First-principles data

Task: estimate the DFT (PBEsol) result for an oxygen atom occupying an antimony lattice site in AlSb (relaxed off-site O configuration, +1 charge state).
Answer: length of each of the 2 shortest O–Al contacts, counting neighbors of O and of its unrelaxed position 1.75 Å, longitudinal force constant between O and each of the 2 nearest Al atoms neighboring it or its starting site 16.1 eV/Å², oxygen–aluminum separation for the 3rd to 4th closest Al atoms in the combined coordination environment of O and its starting site 3.80 Å and O–Al stretching force constant for the 3rd to 4th nearest Al among the neighbors of O and of its initial site -0.5 eV/Å²